Computed values

Ba3Cu2Al2F16 (space group P2_1); r2SCAN shifted to the HSE06 gap; n (λ = 589 nm, E at 21° to a): 1.47; index of refraction for b-polarized light (589 nm): 1.48; refractive index n for 589 nm light polarised at 28° to the c axis: 1.48
NaTlCd2O4 (space group I4/mmm); r2SCAN shifted to the HSE06 gap; refractive index perpendicular to the c axis at 589 nm: 2.61; refractive index for 589 nm light polarised parallel to the c-axis: 2.51
Rb2PrCl5 (space group Pnma); r2SCAN+rVV10 shifted to the HSE06 gap; n (E ∥ a, λ = 589 nm): 1.73; index of refraction for b-polarized light (589 nm): 1.74; refractive index for 589 nm light polarised parallel to the c-axis: 1.74
Rb2AgAmBr6 (space group C2/m); r2SCAN+rVV10 shifted to the HSE06 gap; refractive index n for 589 nm light polarised at 7° to the c axis: 2.08; index of refraction for b-polarized light (589 nm): 2.13; refractive index at 589 nm nearly parallel to a*: 2.82
CsBeMnS3 (space group Cmcm); r2SCAN shifted to the HSE06 gap; n (E ∥ a, λ = 589 nm): 3.44; index of refraction for b-polarized light (589 nm): 2.39; refractive index for 589 nm light polarised parallel to the c-axis: 2.53
vanadium difluoride (VF2) (space group P4_2/mnm); r2SCAN+U shifted to the HSE06 gap; refractive index perpendicular to the c axis at 589 nm: 1.57; refractive index for 589 nm light polarised parallel to the c-axis: 1.58
C10H5Cl4NS2 (space group P2_1); r2SCAN+rVV10 shifted to the HSE06 gap; refractive index n for 589 nm light polarised at 29° to the c axis: 1.69; index of refraction for b-polarized light (589 nm): 1.99; n (λ = 589 nm, E at 40° to a): 2.17
BaLa4Si3O13 (space group P6_3); r2SCAN shifted to the HSE06 gap; refractive index perpendicular to the c axis at 589 nm: 1.85; refractive index for 589 nm light polarised parallel to the c-axis: 1.83